Simulation summary

Calculations on sulfur at the Σ3 (111) coherent twin boundary with a [1-10] tilt axis in fcc iridium (solute concentration per unit boundary area: 1.3 nm⁻²) with DFT-PBEsol (remark: the same calculation in r2SCAN missed its lab check) yield a lowest segregation energy E_seg,min with respect to the most stable solute site in bulk Ir (negative if bound) of -0.21 eV.